| crystal | space group | case | method | remark | Si-29 contact hyperfine constant [MHz] | anisotropic part b of the silicon-29 hyperfine interaction (where A∥ = a + 2b) [MHz] |
|---|---|---|---|---|---|---|
| diamond cubic Si | Fd-3m | Pt on Si's site next to Sn on Si's site, charge +1, spin 1/2, about Cs symmetry, nucleus: Si with 3 Si at 2.34 to 2.36 Å and 1 Pt at 2.35 Å, with the most spin | DD-PBE0 on HSE06 geometries | the isotropic part lacks core polarization | -49.7 | -24.2 |
| beta-silicon carbide | - | P<sub>Si</sub>-V<sub>C</sub> associate, 3C polytype, charge +2, spin 1/2, about C3v symmetry, nucleus: Si with 4 C at 1.88 to 1.89 Å, 4.43 Å from the atom with the most spin, mean of 3 alike | DD-PBE0 on HSE06 geometries | the isotropic part lacks core polarization | -5.57 | -0.45 |